amorphous mixed oxide of indium, gallium and zinc in the atomic proportions 3:2:1, Ga atom (bonded to 4 O; 3.72 Å from the defect) at an O vacancy (charge 0; the missing O was bonded to 2 In and 1 Ga; nearest metals In at 1.7 Å, In at 1.8 Å, Ga at 2.4 Å, In at 3.0 Å and Ga at 3.4 Å) by HSE06 on r²SCAN geometries (remark: such values missed their lab check; a learned potential made the glass; the sign means little, as η is near 1) -> ⁷¹Ga quadrupole coupling C_Q (eQV_zz/h) -12.7 MHz
an extra Ga atom in amorphous InGaZnO4, charge +3, Fermi level at mid-gap, mean over cells' lowest sites by r²SCAN+rVV10 on r²SCAN geometries (remark: not checked against measurements; a learned potential made the glass) -> dissolution energy relative to bulk Ga -4.17 eV, insertion energy relative to an isolated Ga atom -7.20 eV
amorphous form of InGaZnO4, O atom (bonded to 1 Ga and 2 Zn; 3.21 Å from the defect) at interstitial H (charge -1; as a hydroxyl; nearest metals Zn at 2.3 Å, Zn at 2.5 Å, Zn at 2.6 Å, In at 2.7 Å and Ga at 3.3 Å) by r²SCAN (remark: not checked against measurements; a learned potential made the glass; it may ionize in a larger cell; metals trap two of the electrons, and in HSE06 such forms are almost never as stable as charge +1; without the cell's charged background, about 0.2 eV higher per unit of positive charge; with the core hole its sign may differ) -> initial-state O 1s core-level binding energy shift relative to the O average in the defect-free film 0.01 eV, initial-state O 1s core-level shift (CLS) from the same atom's binding energy in the pristine structure 0.19 eV
zinc-blende AlAs in F-43m, interstitial H, charge +1, Cs but nearly C3v symmetry by PBEsol at r²SCAN's lattice -> bond length r(H–As) at the defect centre (64-site cell, one-point Brillouin-zone sampling) 1.577 Å
SiMe3Cl adsorbed on hydroxylated hexagonal La2O3(0001), with 10.0 OH per nm², non-dissociative adsorption, θ = 0.83 nm⁻² by HSE06-D3//r²SCAN+rVV10 (remark: not checked against measurements; one of several forms of this termination; the surface is metastable, as it has a lower form; at best metastable, as a reacted form is lower in r2SCAN+rVV10) -> adsorption energy, negative when adsorption is favourable -0.78 eV
reaction Ir(MeCp)(cod)(g) + 9/2 CH3CH2OH(g) → Ir(s) + 9/2 CH3CHO(g) + 7 C2H4(g), cod: 1,5-cyclooctadiene by CCSD(T) with measured sublimation enthalpies -> enthalpy change of the reaction at 298 K 5.41 eV
single Ca atom on free-standing monolayer 1H-WSe2 with a single W vacancy by HSE06+rVV10 on r²SCAN+rVV10 geometries (remark: the same calculation in r2SCAN+rVV10 missed its lab check) -> depth of the deepest binding site below the free-atom energy (positive if bound) 6.38 eV, energy at the top of the pass-through barrier, relative to the atom far from the sheet -3.90 eV, energy at the most stable site relative to an adatom on the pristine sheet -5.63 eV, ΔETS for passing through the sheet (ref. adatom on pristine sheet) -3.15 eV
polar o-phase (Pca21) ZrO2 (111) film with 5 layers of metal ions and vacuum on both sides, c as the polar axis, 1 O removed from each side per 46 Å² cell, 2 Cl added for every O removed by r²SCAN+rVV10 (remark: not checked against measurements; it may have no barrier to the lower form; only metastable) -> mean bond length in cation plane 1 from the P+ surface 2.159 Å, mean bond length in cation plane 2 from the P+ surface 2.133 Å, mean bond length in cation plane 3 from the P+ surface 2.134 Å, mean bond length in cation plane 4 from the P+ surface 2.130 Å, mean bond length in cation plane 5 from the P+ surface 2.171 Å